DFT results

According to PET-OMat-S (machine-learned potential), trigonal HfWN2 in P-3m1, trigonal has an average volume per atom of 11 A^3/atom.
According to WC, orthorhombic Co2Al13Cd in Amm2, orthorhombic (+0.5% biaxial strain parallel to (001)) has an average volume per atom of 16 A^3/atom.
According to SevenNet-0 (machine-learned potential), monoclinic MgZn6O7 in Cm, monoclinic (+1% biaxial strain parallel to (001)) has an average volume per atom of 12 A^3/atom.
According to PBE, hexagonal VNbC2 in P-6m2, hexagonal (-1.5% biaxial strain parallel to (0001)) has an average volume per atom of 10 A^3/atom.
According to LDA, orthorhombic GeSi2O6 in C222, orthorhombic (-0.75% [001] uniaxial strain) has an energy relative to the unstrained structure of 0.200 meV atom⁻¹ and a longitudinal stress in uniaxial tension (+) or compression (−) of -0.538 GPa.
At the PBE level, cubic Li2MgPb in Fm-3m, cubic shows a density of states within about 0.2 eV of the Fermi energy of 0.263 states/eV per atom, a Fermi velocity averaged over the Fermi surface of 8.427 10⁵ m/s, an isotropically averaged Drude plasma energy of 5.048 eV and a directionally averaged resistivity–mean free path product of 17.56 10⁻¹⁶ Ω m².
According to PET-OMat-S (machine-learned potential), a nanosheet of Sc2SeTe2 has a lowest zone-center optical phonon frequency (negative if imaginary) of 50.86 cm⁻¹.
According to BLYP, rhombohedral HgNiO2 in R-3m, rhombohedral has a density of states within about 0.2 eV of the Fermi energy of 0.524 states/eV per atom and a Fermi velocity averaged over the Fermi surface of 2.925 10⁵ m/s.
According to PBEsol, a nanosheet of In4TeSeS2 (uniaxial ΔL/L0 = +1% along the in-plane direction orthogonal to a shortest lattice vector) has an average electron effective mass of 0.20 m_e.
According to PBEsol, monoclinic MgMnOSe in Pm, monoclinic (+2% biaxial (010) strain at constant perpendicular cell length) has a maximum local spin moment of 4.086 μB.
According to PBE, L12 NbCo3 (-1% biaxial strain parallel to (001)) (remark: without LO-TO splitting) has a maximum zone-center phonon frequency (no LO-TO splitting) of 262 cm⁻¹.
According to PBEsol, tetragonal SnNiPF in P4/mmm, tetragonal has an average volume per atom of 16 A^3/atom.